Simulation summary

When the gas-phase reaction ScCl2(NHMe) → ScCl2 + NHMe is calculated with a collision-limit estimate on ωB97M-V//PBE0-D3(BJ) (remark: not checked against measurements), the log10 of an upper bound on the high-pressure rate constant in s⁻¹ (200 °C) is -24.2, the log10 of an upper bound on the high-pressure rate constant in s⁻¹ (300 °C) is -16.7 and the log10 of an upper bound on the high-pressure rate constant in s⁻¹ (400 °C) is -11.5.